Sr2OsBiO6 (space group R-3, #148) by TASK → maximum local spin moment 2.328 Bohr magnetons
TiPt2Al (space group P4/mmm) by HSE12 → V/N 14.6 Å³/atom
Sn3S4Se2, freestanding sheet, +3% in-plane biaxial strain by DFT-PBEsol → ionization potential (IP) 6.40 eV
TaIrCo6 (space group P4/mmm, #123) by TM → calculated band gap Eg 0.00 eV
Bi4S3Te3 (space group Cm, #8), -1.5% equibiaxial strain in (0001) by rev-vdW-DF2 (remark: doubtful: it relaxed to a cell whose proportions differ from the given one's by over 8%) → directional harmonic mean hole mass ⟨1/mh*⟩⁻¹ 0.630 m₀, strain energy 3.378 meV/atom, ⟨σ∥⟩ (tension positive) -1.207 GPa
double perovskite LiLa2NbO6 by r2SCAN+D3(BJ) → formation enthalpy -3.37 eV per atom
Ba3MoO6 (space group C2/m, #12), +6.75% [100]/[010] shear strain by hybrid DFT (HSE06) → calculated smallest direct gap 3.696 eV, directional harmonic mean hole mass ⟨1/mh*⟩⁻¹ 1.757 m₀, strain energy 2.728 meV/atom, shear stress τ 0.981 GPa
Mg2ZrMnN4 (space group P2/m, #10) by DFT (r2SCAN) → directional harmonic mean hole mass ⟨1/mh*⟩⁻¹ 0.552 m₀, maximum local spin moment 2.968 Bohr magnetons